According to r²SCAN, monoclinic CuF₄K (#12) has a volume of 16.4 Å³/atom.

At the r²SCAN level, tetragonal CsFS₂V₂ (#123) shows a net magnetic moment of 0.00 μB/atom.

At the r²SCAN+U level, Ni2V4O13 (C2/m) shows a density of 3.35 g/cm³ and an energy above competing phases of 113 meV/atom.

At the r²SCAN+rVV10 level, CsNbN2 (I-42d) shows a formation energy of -1.06 eV/atom.